[PBEsol] substitutional W on the Al site at the Σ3 (112)[1-10] symmetric tilt grain boundary of CsCl-type IrAl, Γ = 1/0.88 atoms/nm² (remark: not checked against measurements): E_seg,min (from a substitutional site in bulk IrAl, negative if bound) = -1.46 eV
[transition-state theory on HSE06-D3(BJ)//r²SCAN+rVV10] bare silicon (001) wafer surface, 2×1 reconstructed, reaction PH3(g) → PH2* + H* (dissociative adsorption; PH2 goes to the Si atom and H to the Sb atom) at the two atoms of one dimer (bare Si and bare Sb), in-plane supercell area 2.36 nm² (remark: r2SCAN+rVV10 missed its lab check on barriers; its electronic state is in doubt; the adsorbed state is at another site): log10 k (s⁻¹) for barrier crossing from the adsorbed state, 400 °C = 1.7, log10 k (s⁻¹) for barrier crossing from the adsorbed state, 600 °C = 4.2, log10 k (s⁻¹) for barrier crossing from the adsorbed state, 800 °C = 5.8, log10 k (s⁻¹) for barrier crossing from the adsorbed state, 1000 °C = 6.9
[PBEsol on rescaled r²SCAN geometries] Ir [No. 225], N_i-O_Ir defect pair (O off-center), periodic simulation cell of 108 sites (remark: not checked against measurements; may include binding to the vacancy beside O; the interaction reaches far, so further shells and periodic images may matter): binding energy of the lowest-energy configuration found (positive = attractive) = 0.976 eV
[HSE06] Ga vacancy near the interface of Al2O3 on GaN(0001), 6.1 Å into the GaN from interface 1 (Ga-face (0001) GaN against Al₂O₃), site bonded to 4 N (remark: one site in one model): spin-only total magnetic moment of the supercell, charge state -3 = 0.00 μ_B, shortest N-N distance across the vacancy in charge state -3 = 3.49 Å
[PBEsol on HSE06 geometries] hexagonal La₂O₃, V_{La}, charge -2, spin 1/2, about Cs symmetry, nucleus: La with 8 O at 2.34 to 2.88 Å, 2.75 Å from the atom with the most spin (remark: this charge is never the stable one; the state is in doubt): net spin within the atom's Voronoi cell = -0.006 electrons
[r²SCAN+rVV10] Si₀.₅Ge₀.₅(100)-(2×1) with one H per dimer atom, etch step (*Ge)(*GeH)(*Si)SiH + H2O(g) → (*Ge)(*Si)SiH(OH) + *GeH2 (H2O breaking the Si-Ge dimer bond), reactant-state bonds at one Si centre: r(Si–H) = 1.49 Å, r(Si–Si) = 2.36 Å, r(Si–Ge) = 2.40/2.45 Å, cell area = 1.22 nm² (remark: one random arrangement of the alloy): silicon-oxygen distance in the transition-state geometry, for the bond that forms = 1.93 Å, germanium-hydrogen distance in the transition-state geometry, for the bond that forms = 2.34 Å, O-H separation at the saddle point (bond broken in the reaction) = 0.99 Å, Si-Ge separation at the saddle point (bond broken in the reaction) = 3.05 Å, ν_imag of the transition state (lower bound) = 193 cm^-1
[transition-state theory on rev-vdW-DF2//r²SCAN+rVV10] SiOCH model surface of methylated a-SiO₂ (2.8 Si-CH₃/nm², 1.4 OH/nm²), hexafluoroacetylacetone (enol) adsorbed, in-plane cell area 1.45 nm², pressure of the gas 10 Pa (remark: not checked against measurements; one patch of a glass that a learned potential made; the slab may have a lower form): lg θeq for molecular adsorption at 250 °C, with no reactions considered = -8.0
[transition-state theory on HSE06-D3(BJ)//r²SCAN+rVV10] amorphous HfO₂ with 6.7 OH/nm², reaction O-H* + Hf(OtBu)4 → O-Hf(OtBu)3* + tBuOH (Hf(OtBu)4 = tetrakis(tert-butoxo)hafnium) at a full inhibitor layer of butylphosphonic acid (bound by BuPO3H2 + OH* → PC4H10O3* + H2O; 3.3 per nm²), in-plane cell area 1.19 nm², pressure of the gas 10 Pa (remark: not checked against measurements; crowded by its periodic images; from a constrained structure, not a true saddle; one patch of a glass that a learned potential made; other bonds change too; with estimated vibrations): log k (base 10, k in s⁻¹) for the surface reaction from the adsorbed state at 250 °C = -61.3